Crystal; Symmetry; Case; Functional; Remark; Result
CoCuAl5; R3m, #160; (11-20) surface, 7.0 Å thick; DFT (r2SCAN); -; "average nearest-neighbor distance 2.484 Å; height difference between the highest and lowest nuclei in the film 5.635 Å; shortest interatomic distance d_min 2.357 Å"
Al7P2As3Sb2; R3m, #160; neutral phosphorus-on-antimony antisite (PSb) (site 2 of 2), supercell of 56 atoms; hybrid DFT (HSE06); -; "calculated max. energy gap near EF 1.029 eV; calculated ε(lowest unoccupied) − ε(highest occupied) 1.029 eV"
Ge6SnTe8; R-3, #148; 2D sheet, 2-layer; r2SCAN+rVV10; -; cleavage energy 0.3 J m⁻²
TiMoSe3Te; P3m1, #156; selenium-site sulfur (SSe) (site 2 of 3), 1-in-12 replacement; DFT (LDA); -; density of states within about 0.4 eV of the Fermi energy 0.381 states/eV per atom
Ca2MgPd4Sb3; P-4m2, #115; calcium-site strontium (SrCa), 1-in-8 replacement; DFT-PBEsol; -; substitutional energy -0.2 eV
PtPd5; C2/m, #12; (010) surface, 4.1 Å thick; hybrid DFT (HSE06); -; vacuum work function 4.6 eV
Cs3MnH5; I4/mcm; neutral Mn vacancy, 36-atom cell; mBEEF; doubtful; calculated max. energy gap near EF 0.855 eV
CsZn2BO3Cl2; R32, #155; -; r2SCANh; -; calculated band gap Eg 5.3 eV
Zr2NbSi2; P4/mbm, #127; niobium-site tungsten (WNb), 1-in-6 replacement; hybrid DFT (HSE06); -; density of states within about 0.4 eV of the Fermi energy 0.336 states/eV per atom
La2ScGe2; P4/mbm, #127; -; hybrid DFT (HSE06); -; calculated band gap Eg 0.0 eV
YSc6GaN8; Pmm2, #25; neutral vacant scandium site (VSc) (site 3 of 6), supercell of 32 atoms; HISS; doubtful; total spin moment per cell 3 Bohr magnetons
Cu2Al3; P-3m1, #164; (11-20) surface, 8.2 Å thick; r2SCAN+D4; -; vacuum work function 4.5 eV
TbOCl; P4/nmm, #129; (100) surface, 3.9 Å thick; N12-SX; -; largest atomic spin magnetic moment 5.885 Bohr magnetons
SrGaN; P4/nmm, #129; (100) surface, 13.2 Å thick; vdW-DF2; doubtful: it includes the strain energy of another functional's geometry; specific surface energy 0.8 J m⁻²
Ti2InN MAX phase; -; indium-site magnesium (MgIn), 1-in-8 replacement; MACE-MPA-0 (machine-learned potential); -; substitutional energy 0.3 eV
CrIr2Rh; P4/mmm, #123; neutral iridium-on-chromium antisite (IrCr), pure-element reservoirs, 32-atom supercell; DFT-PBEsol; -; formation enthalpy 1.1 eV